First-principles data

Crystal & System & Functional & Remark & Impurity segregation energy from the most stable site in the rhodium bulk (negative if the impurity is bound) [eV] \\
\hline
interstitial C at the asymmetric 52.2° grain boundary (3 -4 0)/(2 -11 10) (Σ75) in fcc Rh & site ranked 45 of 141 from the most stable by a learned potential, 0.92 solute atoms per nm² & r2SCAN & not checked against measurements & -0.22 \\